Computed values

## excess chlorine atom in a-Ta4N5, mean over sampled cells, zero-point vibrations neglected
PBEsol on rescaled r2SCAN geometries results
remark: not checked against measurements; a most stable site has a host atom moved to another place, and a lower one may have been missed; the glass itself settled at a site, which makes this unsure; a learned potential made the glass
solution energy per atom at the most stable site relative to Cl2 gas: -0.72 eV

## amorphous multicomponent oxide with In, Ga and Zn cations in a mole ratio of 2:1:2, O atom (bonded to 1 In, 1 Ga and 1 Zn; 2.50 Å from the defect) at interstitial H (charge +1; as a hydroxyl; nearest metals Ga at 2.4 Å, In at 2.4 Å, In at 2.7 Å, Zn at 2.8 Å and Zn at 3.0 Å)
r2SCAN results
remark: such values missed their lab check; a learned potential made the glass; the sign means little, as η is near 1
¹⁷O QCC (C_Q): -4.68 MHz
electric-field-gradient (EFG) asymmetry η: 0.92

## indium arsenide (InAs), point defect Mg_{i}
HSE06 results
remark: a further charge may be stable; a lower state may be missing; this method missed its lab check
maximum stable charge state, q_max: 2 e
q_min (lowest stable charge state): 0.00 e

## SiOCH model surface of methylated a-SiO2 (2.8 Si-CH3/nm², 1.4 OH/nm²), reaction Ru(tmm)(CO)3 → Ru(tmm)(CO)2* + CO (Ru(tmm)(CO)3 = tricarbonyl(trimethylenemethane)ruthenium), cell footprint 1.45 nm²
rev-vdW-DF2//r2SCAN+rVV10 results
remark: not checked against measurements; one patch of a glass that a learned potential made; the slab may have a lower form
reaction energy to the adsorbed products, relative to the separated reactants: 0.84 eV
net reaction energy with reactants and products at infinite separation: 1.23 eV
desorption energy E_des of the gas-phase product: 0.38 eV

## Si substituting for Al at the Σ3 (111)[1-10] symmetric tilt grain boundary in CsCl-type RhAl, one solute atom per 0.61 nm²
PBEsol results
remark: not checked against measurements; the fracture surfaces are metastable
Rice-Wang embrittlement energy per solute atom, signed negative for embrittlers and positive for cohesion enhancers, solute at its lowest-energy site on either fracture surface: -0.59 eV

## the Σ17 (410)[001] symmetric tilt grain boundary in rock-salt HfN
RPBE results
remark: not checked against measurements
work of separation (W_sep): 1.37 J m⁻²

## solid Ga(CH6N2)(Me)3 (CH6N2 has SMILES CNN), molecular solid, P21/c, 4 f.u. per primitive cell
PBE0-D4//rev-vdW-DF2 results
remark: the same calculation in rev-vdW-DF2 missed its lab check on differences between like compounds
E_sub (no ZPE or thermal corrections): 90.2 kJ mol⁻¹
heat of sublimation at 298 K: 85.1 kJ mol⁻¹
change in D4 dispersion energy on sublimation (static, gas minus crystal): 64.3 kJ mol⁻¹

## Co(acac)3 adsorbed on Al/Co-terminated CoAl(110), acac: acetylacetonate
rev-vdW-DF2 results
remark: this method missed its lab check
binding energy to the surface (negative if bound): -2.26 eV
E_f (vs. Co(s), CH4(g), H2O(g), H2(g)): 13.71 eV

## amorphous indium-zinc oxide (1:2 In:Zn), Zn atom (bonded to 3 O and 1 H; to 4 O without the defect; 1.69 Å from the defect) at an O vacancy holding one H (charge -1; as H on metal; the missing O was bonded to 1 In and 3 Zn; nearest metals In at 1.9 Å, Zn at 1.9 Å, Zn at 2.3 Å, Zn at 2.4 Å and Zn at 3.6 Å)
r2SCAN results
remark: such values missed their lab check; a learned potential made the glass; it may ionize in a larger cell; metals trap two of the electrons, and in HSE06 such forms are almost never as stable as charge +1
⁶⁷Zn quadrupolar coupling constant C_Q: 11.3 MHz
electric-field-gradient (EFG) asymmetry η: 0.46

## polar o-Hf0.5Zr0.5O2 co-doped on the cation sublattice with La (6.25%) and Ta (6.25%), zero stress, single Hf14Zr14La2Ta2O64 SQS cell, homogeneous polarization switching with polar and spacer layers interchanged
r2SCAN+rVV10 results
remark: not checked against measurements; another path to the same state is lower
polarisation switching barrier: 71.6 meV per formula unit

## TiN(100) + 5.6 Cl/nm² (adsorbed on the bare surface), reaction Cl(g) → Cl(surface), simulation cell with a 0.71 nm² cross-section parallel to the surface
r2SCAN+rVV10 results
remark: not checked against measurements
average reaction energy from zero to this coverage: -3.92 eV

## iridium (Ir) in Fm-3m, no. 225, randomly distributed substitutional Cu on Ir sites, c = 2.9/100 per lattice site
LDA on PBEsol geometries results
g(EF), electronic density of states per atom at the Fermi level: 0.90 states/(eV atom)